r²SCAN run on amorphous In-Zn-O with In:Zn = 1:1, O atom (bonded to 1 In and 3 Zn at 1.93 to 2.10 Å), defect-free, quenched sample 1 (remark: such values missed their lab check; a learned potential made the glass) finished: NQCC C_Q for ¹⁷O = 1.64 MHz, electric field gradient asymmetry parameter = 0.25
r²SCAN run on amorphous In2O3 containing an H_i defect, 180-atom sample no. 2 (remark: a learned potential made the glass; not checked against measurements; the RPA puts such levels lower in energy) finished: charge transition level ε(+1/-1) below the CBM using the lowest-energy site of each charge state (-1 state restricted to the hydride) = -1.56 eV
r2SCAN-D4/SMD//B3LYP-D4 run on the aqueous cleavage of the Ga-N bond of Ga(OH)2(H2O)-NHGa(OH)2(H2O) (a cluster model of GaN) by water, 3 further explicit waters, in pure water, hydrolysis (remark: this method missed its lab check; the metal has fewer neighbors than in many solids, so may react far more easily than its film; the metal may hold too few waters; ωB97M-V's barriers on metals are below measured ones; forms with a further bridge, which can be much lower, were left out) finished: ΔG‡ at 25 °C (maximum rise in G from the reactants or any prior minimum) = 59.6 kJ/mol, log10 of the pseudo-first-order Eyring rate constant per bond in s⁻¹ at 25 °C in pure water = 2.3
r²SCAN run on 4H-silicon carbide, tantalum replacing silicon (Ta_Si), on the quasi-cubic site of Si, net spin 0 μB at charge +1 and 1 μB at charge 0 (remark: such energies were too low in their lab check) finished: vertical luminescence energy for conduction-band electron capture, initial defect charge +1 = 0.14 eV, vertical optical transition energy for electron ionization at q = 0 = 0.79 eV, vertical transition energy for radiative hole capture, initial charge state 0 = 1.82 eV, vertical hole photoionization energy of the defect in charge state +1 = 2.47 eV
r²SCAN run on Ru substituting for W in amorphous WN, mean over sites (remark: not checked against measurements; a learned potential made the glass) finished: ΔE_sub, reference: bulk Ru, bulk W = 0.93 eV
r2SCAN+rVV10 run on Si(100)-(2×1), with one F on each dimer atom, etch step (*Ge)2(*GeF)SiF + F2(g) → (*Ge)2SiF2 + *GeF2 (F2 breaking the Si-Ge dimer bond; Ge in place of three of the site's Si neighbours), 1.18 nm² cell finished: bond length of the newly formed Si–F bond in the product state = 1.58 Å, bond length of the newly formed Ge–F bond in the product state = 1.72 Å
rev-vdW-DF2 run on Ir(PF3)3 adsorbed on Si-terminated IrSi(011) (axes b < a < c) (remark: this method missed its lab check) finished: E_f (vs. Ir(s), HF(g), PH3(g), H2(g)) = -7.76 eV
scalar-relativistic r2SCAN run on germanium–zirconium neutral-atom pair in isolation, lowest electronic state found, relative to the separate atoms (remark: not checked against measurements) finished: E_int at R = 0.3 Å = 8172.9 eV, E_int at R = 0.35 Å = 5516.0 eV, E_int at R = 0.4 Å = 3819.9 eV, E_int at R = 0.45 Å = 2729.2 eV, E_int at R = 0.5 Å = 2017.5 eV, E_int at R = 0.6 Å = 1092.5 eV